Rh2Th (space group P6_3/mmc) was studied in DFT-r2SCAN, where its interband imaginary permittivity ε″ at 0.5 eV equals 40, its interband imaginary permittivity ε″ at 0.75 eV equals 31, its interband imaginary permittivity ε″ at 1 eV equals 23, its interband imaginary permittivity ε″ at 1.25 eV equals 19, its interband imaginary permittivity ε″ at 1.5 eV equals 26 and its interband imaginary permittivity ε″ at 2 eV equals 30.
WTa11 (space group Cmmm) was studied in DFT-r2SCAN, where its interband imaginary permittivity ε″ at 0.5 eV equals 54, its interband imaginary permittivity ε″ at 0.75 eV equals 17, its interband imaginary permittivity ε″ at 1 eV equals 9.5, its interband imaginary permittivity ε″ at 1.25 eV equals 8.1, its interband imaginary permittivity ε″ at 1.5 eV equals 7.5 and its interband imaginary permittivity ε″ at 2 eV equals 7.7.